Calculated properties

Within DFT-HSE06, an Au-on-Si substitution in β-Si3N4 (P63/m) (charge +1, spin 1, about C1 symmetry, nucleus: N with 2 Si at 1.74 to 1.75 Å and 1 Au at 2.04 Å, 2.98 Å from the atom with the most spin) is found to have an isotropic ¹⁴N hyperfine coupling a of 5.42 MHz, an axial ¹⁴N hyperfine coupling b (A∥ = a + 2b) of 4.13 MHz, a quadrupole coupling eQVzz/h of ¹⁴N of 4.89 MHz, a field-gradient asymmetry η of 0.80, a net spin on the atom (in its Voronoi cell) of 0.143 electrons and a net s spin on the atom (in its PAW sphere) of 0.006 electrons.